Within r2SCAN meta-GGA, Sr on the Ba site (10-fold site) in Ba3VO5 [I4/mcm] (1 out of 12) (remark: doubtful) is found to have a substitution energy E_sub of 0.41 eV.
Al substituting for Ge (site 1 of 3) in Ti3Nb3Ge4 [C2] (1 in 12) was studied in MACE-MPA-0 (machine-learned potential), where its substitution energy E_sub equals 0.71 eV.
Within r2SCAN meta-GGA, the Mg2Cd3SSe4 (11-20) surface [R3m] (thickness t = 4.2 Å) is found to have a calculated Eg (direct) of 2.828 eV.
Within rev-vdW-DF2, Ga2Te5 [Cmc21] is found to have a heat of formation of -0.21 eV per atom.
Ba3Zn2Ge4 [C2/m] was studied in PET-OMat-S (machine-learned potential), where its VRH shear modulus G equals 29.42 GPa, its E_Hill equals 71.01 GPa, its Voigt-Reuss-Hill Poisson ratio ν_VRH equals 0.207, its polycrystalline longitudinal elastic wave velocity vl equals 3.825 km/s, its transverse acoustic velocity vT in polycrystalline form equals 2.326 km/s and its θD from the mean sound velocity equals 251.1 K.
A neutral Ga-site vacancy (site 6 of 8) in Ga8P3As5 [Cm] (relative to the pure elements, supercell of 32 atoms) was studied in DFT (PBEsol) (remark: doubtful), where its formation energy equals 2.98 eV.
Bi on the Se site (site 3 of 6) in In5Ga3Te2Se6 [P1] (1 out of 12) was studied in r2SCAN+D3(BJ), where its cell parameter a equals 4.018 Å, its length of lattice vector b equals 8.730 Å, its lattice parameter c equals 14.02 Å, its doped-site bond distance d_avg, averaged over the 3 nearest neighbours equals 2.797 Å and its relative change in volume per atom equals 1.135 %.
The (11-20) surface of Mn2Fe4Co [R3m] (3.6 Å film) was studied in DFT (PBEsol) (remark: doubtful), where its density of electronic states g(E) within roughly 0.2 eV on either side of the Fermi level equals 1.139 states/eV per atom, its spin polarisation of the electronic states near the Fermi level equals -22.04 % and its largest on-site spin moment equals 3.360 μ_B.